Simulation summary

* rutile VO2 [P42/mnm]: PW91 density of states within about 0.2 eV of the Fermi level 0.485 states/eV per atom, spin polarisation near the Fermi level 91.47 %, largest spin moment on one atom 0.912 μB
* CoNiGeSi [P21], +3.6% uniaxial strain along [010]: PBE density of states within about 0.2 eV of the Fermi level 0.498 states/eV per atom, energy relative to the unstrained cell 6.594 meV/atom, uniaxial stress, positive in tension 4.521 GPa